First-principles data

Crystal, Symmetry, System, Theory, Remark, Result
monoclinic C3Ge5Si4, Pm, -, SevenNet-0 (machine-learned potential), -, average volume per atom 16.8 Å³ per atom
cubic CrCs2F6Na, Fm-3m, -, r2SCAN, -, bulk modulus K 43 GPa
monoclinic CoMoRh, P21/m, -, PBEsol, -, average volume per atom 12.9 Å³ per atom
rhombohedral Cu2F6Rh, R-3, -, PBEsol, -, total magnetic moment per atom 0.11 Bohr magnetons per atom
orthorhombic Al3As3InP, Pmm2, uniaxially strained by -0.8% along [001], HSE06, -, average volume per atom 23.4 Å³ per atom
orthorhombic Cu2NiSn3, Cmmm, -, BEEF-vdW, -, enthalpy of formation 0.00 eV/atom
Sc3Y2Al2N7, R3m, -, r2SCAN, -, calculated E_g 0.52 eV
rhombohedral Ag3AsSe3, R3c, -, HSE06@PBE, -, calculated minimum direct band gap 1.790 eV
triclinic C9H7Sb3, P-1, -, LDA, -, density of states within about 0.4 eV of the Fermi energy 0.079 states/eV per atom
CoPtSe4, C2/m, -, PET-OMat-S (machine-learned potential), doubtful: it includes the strain energy of another functional's geometry, enthalpy of formation -0.33 eV/atom
orthorhombic AlCu2Ni2Ti3, Pmm2, -, PET-OMat-S (machine-learned potential), -, Hill shear modulus 57.52 GPa; Young's modulus (Voigt–Reuss–Hill average) 151.3 GPa; Poisson's ratio from the Hill-averaged bulk and shear moduli 0.315; polycrystalline longitudinal sound velocity 5.816 km/s; v_t (polycrystal) 3.022 km/s; Debye temperature derived from elastic moduli 421.0 K
orthorhombic Al2Co2CuTi, Amm2, -, PBEsol, -, density of states within about 0.2 eV of the Fermi energy 0.503 states/eV per atom
tetragonal HgMg6Te7, I-4m2, -, r2SCAN, -, ρ 4.329 g/cm3; average nearest-neighbor distance 2.800 angstrom; cell length a 4.587 angstrom; length of lattice vector c 45.19 angstrom; mean bond length between the Mg site and its 4 nearest neighbours 2.798 angstrom
C10H5ClF2N2OS, P-1, -, PBE0-1/3, -, calculated E_g 4.98 eV
tetragonal Rh4SbZn3, I4/mmm, -, PBEsol, -, average volume per atom 13.9 Å³ per atom
orthorhombic MoNb2S8Ta, Pmm2, -, r2SCAN+D3(BJ), -, average volume per atom 19.1 Å³ per atom
orthorhombic AgCl5Mg2, Cmcm, -, PBEsol, doubtful, hole effective mass m_h* harmonically averaged over directions 8.869 m0
monoclinic CdPb3SeTe3, Cm, at 2 gigapascals, PBEsol, doubtful: the gap is so narrow that the bands may be inverted, hole effective mass m_h* harmonically averaged over directions 0.174 m0
orthorhombic AgNiRhRu, Cmm2, -, BLYP, -, density of states within about 0.2 eV of the Fermi energy 1.444 states/eV per atom; Fermi velocity averaged over the Fermi surface 2.616 10⁵ m/s
B8 barium monoxide, -, -0.8% (11-20) biaxial strain, HSE06, -, average volume per atom 20.2 Å³ per atom
AlInBi4Se8, P2/m, -, PBEsol+D3(BJ), -, density of states within about 0.4 eV of the Fermi energy 0.379 states/eV per atom
triclinic AlAu4Ga3O8, P1, -, r2SCAN, -, m_e* 0.89 m0
rhombohedral CdPb2S5Sn2, R-3m, +1% (0001) biaxial strain, PET-OMat-S (machine-learned potential), -, total energy per atom referenced to zero strain 1.125 meV atom⁻¹; direction-averaged in-plane stress σ_ip (positive for tension) 0.722 GPa
hexagonal Ag3As2Ca3Sb, P-62m, -, r2SCAN, -, enthalpy of formation -0.88 eV/atom
tetragonal AlAu2InY, P4/nmm, -, LAK, -, enthalpy of formation -0.55 eV/atom
trigonal CN2Nb2Ta, P3m1, -, PET-OMat-S (machine-learned potential), -, bulk modulus K 305 GPa
LaAlTa2O8, I-4, -, r2SCAN, -, ρ 7.829 g/cm3; average nearest-neighbor distance 1.906 angstrom; cell length a 5.064 angstrom; length of lattice vector c 10.85 angstrom; mean bond length between the La site and its 8 nearest neighbours 2.438 angstrom
rhombohedral Al5As4Bi3Ga2, R3m, -, PET-OMAD-S (machine-learned potential), without LO-TO splitting, highest-frequency Γ mode without LO–TO splitting 352 cm-1
tetragonal Ag6AlCo, P4/mmm, "biaxially strained by +2.25% in the (001) plane, cell otherwise fixed", PBEsol, -, total magnetic moment per atom 0.00 Bohr magnetons per atom
trigonal F6Li2W, P-31m, "P-31m site ordering, fraction of unlike pairs = 33%", r2SCAN, -, enthalpy of formation -2.27 eV/atom
W2Mn3Co, R-3m, -, SevenNet-0 (machine-learned potential), -, bulk modulus K 269 GPa
CO2, Cmce, at 0.5 GPa, r2SCAN, -, hole effective mass m_h* harmonically averaged over directions 2.570 m0